PBEsol predicts that the neutral Cu vacancy (site 3 of 5) in LaCu10In (#47) (24 atoms per supercell, pure elements as reference) has a formation energy of 0.83 eV.

SCAN+rVV10 predicts that a (0001)-oriented film of Mg3La (thickness ≈ 8 Å) has a theoretical band gap of 0.00 eV.

WC gives the (001) face of Au2Ag3Zn6 (#12) (thickness t = 10.0 Å) (remark: doubtful) a density of states within about 0.2 eV of the Fermi level of 0.296 states/eV per atom.

r²SCAN+D3(BJ) predicts that a 2D slab of CdI2 (cadmium iodide) (#164) (4-layer) has an ionization energy of 6.60 eV.